Calculated properties

At the MACE-MPA-0 (machine-learned potential) level, Zn2LiGaSe4 [Amm2] (remark: without LO-TO splitting) shows a highest phonon wavenumber at q = 0 (without LO–TO splitting) of 455 cm-1. At the r²SCAN level, AgAuK$_{2}$Te$_{2}$ [No. 187] shows a mean atomic volume of 31.6 Å3/atom. At the r²SCAN level, AgCuGa$_{2}$SeTe$_{3}$ [No. 7] shows a mean atomic volume of 27.7 Å3/atom. At the r²SCAN level, Fe$_{3}$Zn [No. 166] (spins alternating (11-20) planes) shows a mean atomic volume of 12.2 Å3/atom.